Computed values

r2SCAN gives GaZnAg2Sc4 [#166] a density of states within about 0.2 eV of the Fermi level of 0.685 states/eV per atom. r2SCAN+rVV10 gives the (110) surface of AlNi2Nb [#123] (t_film = 13.7 Å) a density of states within about 0.2 eV of the Fermi level of 0.582 states/eV per atom. HSE06 predicts that the (11-20) surface of ZnIrSr2 [#160] (t_film = 15.1 Å) has a work function of 2.8 eV. PET-OMat-S (machine-learned potential) predicts that a neutral titanium-on-zinc antisite in TiZn2O4 [#227] (28-site supercell, all Δμ = 0 relative to the elemental phases) has a formation energy of -2.1 eV. HSE06 predicts that substitutional gold on the silver site in Hg2AgBSe4 [#82] (1 of 4 replaced) has a theoretical widest gap near the Fermi level of 0.445 eV and a theoretical gap between filled and empty levels of 0.445 eV. rev-vdW-DF2 predicts that RuCo2Cu [I-4m2] (remark: doubtful: it includes the strain energy of another functional's geometry) has a formation energy of 0.3 eV per atom. HSE06 predicts that the (11-20) surface of In2NiPt3La2 [#156] (t_film = 9.1 Å) has a density of states within about 0.2 eV of the Fermi level of 0.399 states/eV per atom. HISS predicts that the (110) surface of CaLi2Br4 [#12] (t_film = 8.1 Å) (remark: doubtful: it includes the strain energy of another functional's geometry) has a surface energy of 0.2 J/m². LDA gives substitutional selenium on the phosphorus site in NiLaP [#194] (1 of 12 replaced) a density of states within about 0.4 eV of the Fermi level of 0.617 states/eV per atom. r2SCAN+D3(BJ) predicts that substitutional vanadium on the palladium site (next to 5 Pd and 5 Ti) in Pd5Ti3 [#123] (1 of 20 replaced) has a substitution energy of 1.3 eV. PET-MAD-S 1.6 (machine-learned potential) predicts that a neutral cadmium-on-lead antisite (site 3 of 4) in Cd3Pb4S7 [#8] (42-site supercell, all Δμ = 0 relative to the elemental phases) has a formation energy of 0.0 eV. LDA gives a neutral missing fluorine atom in IrNa2F6 [#162] (27-atom supercell) a theoretical widest gap near the Fermi level of 2.054 eV and a theoretical gap between filled and empty levels of 0.000 eV. SOGGA gives the (110) surface of Ta5WRu4 [P4/mmm] (9.0 Å film) (remark: doubtful: it includes the strain energy of another functional's geometry) a surface energy of 2.7 J/m². r2SCAN predicts that Ni substituting for Ru in TaRuPd2 [P4/mmm] (1 in 8) has a density of states within about 0.4 eV of the Fermi level of 0.560 states/eV per atom. LDA gives substitutional sulfur on the oxygen site in AuO [#14] (1 of 16 replaced) a theoretical gap between filled and empty levels of 0.091 eV. PET-OMat-S (machine-learned potential) predicts that Y3PdZn3Si2 [P-62m] has a volume of 19 Å³ per atom.